At the PBEsol barriers and modes in the five-frequency model level, Sb solute in Ag at T = 280 °C shows a common logarithm of the diffusion constant of the solute in cm²/sec of -16.20.
According to PBEsol barriers and modes in the five-frequency model, Al in Cu at 620 °C and +1.5 GPa (remark: positive pressure is hydrostatic tension) has a common logarithm of the diffusion constant of the solute in cm²/sec of -12.88.
At the PBEsol barriers and modes in the five-frequency model level, Bi in Ag at 410 °C and −1.5 GPa (remark: positive pressure is hydrostatic tension) shows a common logarithm of the diffusion constant of the solute in cm²/sec of -14.10.
At the PBEsol barriers and modes in the five-frequency model level, Pb impurity in Ag at 750 °C and −0.8 GPa (remark: positive pressure is hydrostatic tension) shows a common logarithm of the diffusion constant of the solute in cm²/sec of -9.787.
At the PBEsol barriers and modes in the five-frequency model level, Ta impurity in Cu at 575 °C and −0.8 GPa (remark: positive pressure is hydrostatic tension) shows a common logarithm of the diffusion constant of the solute in cm²/sec of -13.90.
At the PBEsol barriers and modes in the five-frequency model level, Hf impurity in Rh at 750 °C and −0.8 GPa (remark: positive pressure is hydrostatic tension) shows a common logarithm of the diffusion constant of the solute in cm²/sec of -20.83.
According to PBEsol barriers and modes in the five-frequency model, Tl in Ag at 370 °C and +0.9 GPa (remark: positive pressure is hydrostatic tension) has a common logarithm of the diffusion constant of the solute in cm²/sec of -13.87.
According to PBEsol barriers and modes in the five-frequency model, Cd impurity in Cu at 385 °C and −1.5 GPa (remark: positive pressure is hydrostatic tension) has a common logarithm of the diffusion constant of the solute in cm²/sec of -17.44.
According to PBEsol barriers and modes in the five-frequency model, Zr impurity in Al at 550 °C and +1.5 GPa (remark: positive pressure is hydrostatic tension) has a common logarithm of the diffusion constant of the solute in cm²/sec of -12.71.
At the PBEsol barriers and modes in the five-frequency model level, Sn impurity in Cu at 400 °C and −1.5 GPa (remark: positive pressure is hydrostatic tension) shows a common logarithm of the diffusion constant of the solute in cm²/sec of -15.96.
According to PBEsol barriers and modes in the five-frequency model, Au solute in Ag at T = 540 °C has a common logarithm of the diffusion constant of the solute in cm²/sec of -13.66.
At the PBEsol barriers and modes in the five-frequency model level, Sb impurity in Cu at 370 °C and −1.5 GPa (remark: positive pressure is hydrostatic tension) shows a common logarithm of the diffusion constant of the solute in cm²/sec of -16.07.
According to PBEsol barriers and modes in the five-frequency model, Cd impurity in Ag at 750 °C and −1.5 GPa (remark: positive pressure is hydrostatic tension) has a common logarithm of the diffusion constant of the solute in cm²/sec of -10.95.
At the PBEsol barriers and modes in the five-frequency model level, Tl in Cu at 450 °C and −0.5 GPa (remark: positive pressure is hydrostatic tension) shows a common logarithm of the diffusion constant of the solute in cm²/sec of -14.59.
According to PBEsol barriers and modes in the five-frequency model, Nb impurity in Cu at 560 °C and −1.5 GPa (remark: positive pressure is hydrostatic tension) has a common logarithm of the diffusion constant of the solute in cm²/sec of -13.96.
At the PBEsol barriers and modes in the five-frequency model level, Pb in Al at 110 °C shows a common logarithm of the diffusion constant of the solute in cm²/sec of -14.95.